First-principles data

When C₆Gd (R-3m) is calculated with DFT (r2SCAN), the energy of formation is 0.0 eV/atom.
We ran DFT (r2SCAN) on Ni₂YZn₇ (Cmmm) (spin-paired calculation) and found that its calculated band gap is 0.0 eV.
We ran hybrid DFT (HSE06) on Cs₂InLi₃S₄ (I-42d) and found that its calculated band gap is 3.8 eV.
We ran r²SCAN+rVV10 on Br₅Fr₂I (R-3m) and found that its energy of formation is -1.1 eV/atom.
We ran DFT (r2SCAN) on Nb₂NiOs₅ (I4/mmm) and found that its density is 17.13 g/cm³, its cohesive energy is 7.36 eV/atom and its states at Fermi level is 0.83 per eV per atom.
We ran DFT (r2SCAN) on BiLiO₂ (I4mm) and found that its density is 6.10 g/cm³, its energy above competing phases is 114 meV/atom and its cohesive energy is 3.85 eV/atom.
We ran diffusion Monte Carlo on cohesion (with LDA's fixed nodes) on antiperovskite Mg₃NSb and found that its cohesive energy by diffusion Monte Carlo is 3.11 eV per atom.
We ran r²SCAN+U+rVV10 on Br₄CrMn (Fdd2) and found that its spin polarisation of a current along its best direction is 0.0 %, its largest altermagnetic splitting is 0.00 eV, its mean altermagnetic splitting is 0.000 eV and its lead of the best altermagnetic order over the best other is -7.7 meV per magnetic atom.
We ran DFT (r2SCAN) on ScTiBe2Si2 (P-3m1) and found that its shear modulus is 95 GPa and its Young's modulus is 226 GPa.
When SiTi₂ (I4/mcm) is calculated with DFT (r2SCAN), the energy of formation is -0.7 eV/atom.
We ran DFT (r2SCAN) on HNa (Fm-3m) and found that its density is 1.45 g/cm³, its energy above competing phases is -288 meV/atom and its cohesive energy is 1.99 eV/atom. In the lab, it shows a density of 1.39 g/cm³ (298 K) and a cohesive energy of 91.7 kcal/mol (atomization energy per formula unit).
When CrCuF₆Li (C2) is calculated with r²SCAN+U, the calculated band gap is 1.0 eV.
When Cs3Co2O5 (C2/m) is calculated with r²SCAN+U, the volume is 20 Å³/atom.
When MoTe₂ (P31m) is calculated with r²SCAN+rVV10, the net moment is 0.0 μB/atom.
When Co₂GaGeMn₄ (C2) is calculated with DFT (r2SCAN), the energy of formation is -0.1 eV/atom.
We ran DFT (r2SCAN) on Ag₃Au₃Cu₂S₄ (R-3m) and found that its net moment is 0.0 μB/atom.